Simulation summary

freestanding ZrO2 membrane with (111) faces and 3 cation layers, derived from the monoclinic P21/c polymorph, 4 H2O(ads) per side per cell, cell area 49 Å² by one-shot HSE06 on r2SCAN+rVV10 orbitals and geometries (remark: this method missed its lab check; sensitive to the arrangement of H; the k-mesh can miss a band edge) → depth of the bulk valence band maximum below the average of the two surface vacuum levels 7.10 eV
a free-standing (111) film of 3 cation layers cut from polar orthorhombic (Pca21) HfO2, polar axis c, in-plane lattice relaxed, with areas as cut, bare by one-shot HSE06 on r2SCAN+rVV10 orbitals and geometries (remark: this method missed its lab check; the k-mesh can miss a band edge) → ionisation energy from the bulk band edge (polarisation's positive face) 7.43 eV, ionisation energy from the bulk band edge (polarisation's negative face) 8.82 eV
free-standing (110) slab of polar orthorhombic (Pca21) Hf0.5Zr0.5O2 with 8 cation layers, both faces modified, each with 2 × (2 F replacing one O) per 37 Å² cell, Hf and Zr occupying alternate planes, polar along c by r2SCAN+rVV10 (remark: not checked against measurements; the k-mesh can miss a band edge) → ionisation energy I (mean of top and bottom faces) 9.69 eV, electron affinity averaged over both surfaces 4.97 eV, computed band-gap energy (counting any surface states) 4.72 eV